Computed values

At the r²SCAN level, Ti3SbN (Cmcm) shows a cell volume per atom of 15 Å³ per atom.